DFT results

Cd₁₂Se₉Te₂S (Cm) by DFT (LDA) (remark: doubtful: it includes the strain energy of another functional's geometry) -> alloy formation enthalpy from the Cm parent compounds Cd₄Se₃Te and Cd₄Se₃S -2.654 meV/atom